DFT results

[LDA+SOC] Ni2CuIn (space group No. 123): density of states within about 0.2 eV of the Fermi level = 0.336 states/eV per atom
[DFT (PBEsol)] V3P (space group No. 223) (remark: doubtful: the average over energy may be far from the value at the Fermi level itself, and can even change the other way): density of states within about 0.2 eV of the Fermi level = 0.665 states/eV per atom
[HSE12s] YTi3 (space group No. 63), keeping the ScTi3 lattice: density of states within about 0.2 eV of the Fermi level = 0.679 states/eV per atom
[HSE06 hybrid DFT] HfTiSi (space group No. 139): density of states within about 0.2 eV of the Fermi level = 0.682 states/eV per atom